DFT results

[PET-MAD-S 1.6 (machine-learned potential)] orthorhombic VTi2ZrSi4 (Pmm2): lowest zone-center optical phonon frequency (negative if imaginary) = 17.97 cm-1
[PBE+D3(BJ)] orthorhombic PbSrAsI (Pmm2): lowest zone-center optical phonon frequency (negative if imaginary) = -29.72 cm-1
[PET-OMat-S (machine-learned potential)] monoclinic V2ZrHfO8 (Pm): lowest zone-center optical phonon frequency (negative if imaginary) = 27.75 cm-1
[DFT-PBEsol] monoclinic AlInSc2N4 (P2/m): lowest zone-center optical phonon frequency (negative if imaginary) = 147.7 cm-1, mean electronic dielectric constant ε_∞ = 8.498, zero-frequency electronic refractive index (directional average) = 2.915
[SevenNet-0 (machine-learned potential)] tetragonal PbBa4O5 (I4/mmm): lowest zone-center optical phonon frequency (negative if imaginary) = -205.6 cm-1
[rigid-ion Morse (force field)] rhombohedral TiAl2SrO6 (R32): lowest zone-center optical phonon frequency (negative if imaginary) = -208.6 cm-1
[DFT-PBEsol] zincblende ZnS (F-43m), (001) in-plane biaxial strain of +2.4%: lowest zone-center optical phonon frequency (negative if imaginary) = 266.9 cm-1, mean electronic dielectric constant ε_∞ = 6.096, zero-frequency electronic refractive index (directional average) = 2.469; vs expt.: unstrained ZnS (cubic, F-43m): electronic permittivity 5.13; unstrained ZnS (zincblende, F-43m): refractive index 2.37 (average index)
[PET-MAD-S 1.6 (machine-learned potential)] orthorhombic Ti2ZrTaSi8 (Amm2): lowest zone-center optical phonon frequency (negative if imaginary) = 132.8 cm-1
[PBE+D3] GaAs, ultrathin sheet: lowest zone-center optical phonon frequency (negative if imaginary) = -140.8 cm-1
[DFT-PBE] rhombohedral ordered Cs0.5Na0.5F (R-3m): lowest zone-center optical phonon frequency (negative if imaginary) = 70.29 cm-1, mean electronic dielectric constant ε_∞ = 2.236, zero-frequency electronic refractive index (directional average) = 1.495, n_e − n_o = -0.026
[DFT-PBE] MoSSe, sheet, +3.6% uniaxial strain along a shortest lattice vector, other dimensions held: lowest zone-center optical phonon frequency (negative if imaginary) = 195.2 cm-1
[PET-OMat-S (machine-learned potential)] L12 NiAu3, at p = 8 GPa: lowest zone-center optical phonon frequency (negative if imaginary) = 91.96 cm-1
[DFT-PBE] rhombohedral ordered Ge0.25Si0.75 (R3m), (0001) in-plane biaxial strain of +3%: lowest zone-center optical phonon frequency (negative if imaginary) = 94.50 cm-1
[PET-OMat-S (machine-learned potential)] rhombohedral NiRuSi4 (R-3m): lowest zone-center optical phonon frequency (negative if imaginary) = 85.25 cm-1
[DFT-r2SCAN] BiSbSe2Te, ultrathin sheet, under an in-plane biaxial strain of -2%: lowest zone-center optical phonon frequency (negative if imaginary) = 45.36 cm-1
[MACE-MPA-0 (machine-learned potential)] CaSrNb2O6 (P4/mmm): lowest zone-center optical phonon frequency (negative if imaginary) = -124.8 cm-1
[MACE-MPA-0 (machine-learned potential)] hexagonal Au3AlTh2 (P-6m2): lowest zone-center optical phonon frequency (negative if imaginary) = -28.75 cm-1
[MACE-MPA-0 (machine-learned potential)] monoclinic CuCo4Ru (C2/m): lowest zone-center optical phonon frequency (negative if imaginary) = 101.1 cm-1
[DFT-PBEsol] rhombohedral LiAuI2 (R3m): lowest zone-center optical phonon frequency (negative if imaginary) = 17.58 cm-1
[PET-MAD-S 1.6 (machine-learned potential)] orthorhombic AlGa2P2Sb (Imm2), constrained to the Ga2AlAs2Sb lattice: lowest zone-center optical phonon frequency (negative if imaginary) = 78.84 cm-1
[PET-OMat-S (machine-learned potential)] CuPt-ordered In0.5Ga0.5Sb, under biaxial strain of +1.5% in the (0001) plane, other dimensions fixed: lowest zone-center optical phonon frequency (negative if imaginary) = 31.54 cm-1
[PET-OMAD-S (machine-learned potential)] alpha-GeTe, (0001) in-plane biaxial strain of +0.75%: lowest zone-center optical phonon frequency (negative if imaginary) = 63.21 cm-1
[DFT-PBE] HfSSe, sheet, +2.25% biaxial strain in its plane: lowest zone-center optical phonon frequency (negative if imaginary) = 101.8 cm-1
[GFN1-xTB (tight binding)] B2NP (R3m), -0.8% biaxial strain in the (0001) plane: lowest zone-center optical phonon frequency (negative if imaginary) = 281.0 cm-1